At the TASK level, interstitial O near the interface of amorphous Al2O3 on β-Ga2O3(-201) (0.7 Å into the β-Ga2O3 from interface 1, bonded to 1 Al + 1 Ga + 1 O at charge +1, bonded to 3 Al at charge -2) (remark: one site in one model; shallow levels aren't counted; the defect moves or rebonds away from this site; its depth differs with its charge) shows a stable charge with the Fermi level at the VBM of β-Ga2O3 of 1 e and a stable charge with the Fermi level at the CBM of β-Ga2O3 of -2 e.